Ta2Ru2NiCo3 (C2/m) / MACE-MPA-0 (machine-learned potential) / formation energy: -0.2 eV/atom
Ba2SrSn3O9 (P4/mmm), +3% (001) biaxial strain, out-of-plane dimension fixed / HSE06@PBE / calculated band gap: 2.0 eV
Pb3ZrTi2O9 (P-3m1) / HSE06 / calculated band gap: 3.3 eV
SiGe (P3m1), +0.5% strain applied along the [1-100] axis / LDA / energy relative to the unstrained cell: 0.211 meV/atom / uniaxial stress, positive in tension: 0.755 GPa
BFO (BiFeO3) (P4mm), +1.6% (001) biaxial strain / rev-vdW-DF2 / largest spin moment on one atom: 3.671 μB / energy relative to the unstrained cell: 3.857 meV/atom / mean in-plane stress, positive in tension: 2.990 GPa; vs observed: unstrained BiFeO3 (R3c): ordered moment = 3.75 μB (for Fe)
SrPbZr2O6 (I-42m), +2% uniaxial strain along [100] / PBE0@PBE / calculated band gap: 5.4 eV
Cr3B4 (Immm) / MS2 / density of states within about 0.2 eV of the Fermi level: 0.556 states/eV per atom
NbWSi4 (C2/m), -2% (001) biaxial strain / r²SCAN / density of states within about 0.2 eV of the Fermi level: 0.253 states/eV per atom / energy relative to the unstrained cell: 16.41 meV/atom / mean in-plane stress, positive in tension: -9.434 GPa
Ni2Al5 (R-3m), +1.6% (0001) biaxial strain / LDA / strain normal to the (0001) plane: -0.741 %
MgZn3S2Se2 (P3m1), +3% strain applied along the [1-100] axis / rSCAN / volume: 22 Å³/atom
Hg5S4Te (I-4m2) / vdW-DF-cx / calculated band gap: 0.0 eV
InGa3O6 (R3), +3% (0001) biaxial strain / WC / hole mass (harmonic mean over directions): 1.832 m_e
CSi3 (P-4m2) / GFN1-xTB (tight binding) / volume: 16 Å³/atom
In3AlGa2As6 (P31m) / PET-OMAD-S (machine-learned potential) / formation energy: -0.2 eV/atom
NaLiO (P6_3/mmc) / PBE / formation energy: -1.5 eV/atom
Na4PNF2 (P3m1) / PET-MAD-S 1.6 (machine-learned potential) / lowest optical phonon at the zone centre (negative if imaginary): 16.92 cm⁻¹